MnP, thin film exposing the (100) face, about 10 Å thick, with Te for the outermost P by r²SCAN => average DOS within approximately ±0.2 eV of the Fermi level 0.378 states/eV per atom, spin polarisation near the Fermi level -43.03 %, largest single-site spin moment (m$_{max}$) 3.040 μ_B
Mg$_3$Sc [Pm$\bar{3}$m, cubic] by PBE => average DOS within approximately ±0.2 eV of the Fermi level 0.921 states/eV per atom, ⟨v$_F$⟩ 4.302 10⁵ m/s